Within r2SCAN+rVV10, orthorhombic BaCa3Ni (Pmn2_1) is found to have a R at λ = 450 nm of 57 %, a R at λ = 550 nm of 61 %, a R at λ = 633 nm of 62 % and a R at λ = 650 nm of 61 %.
Within r2SCAN meta-GGA, tetragonal BaRhInGe (P4/nmm) is found to have a R at λ = 450 nm of 45 %, a R at λ = 550 nm of 47 %, a R at λ = 633 nm of 55 % and a R at λ = 650 nm of 56 %.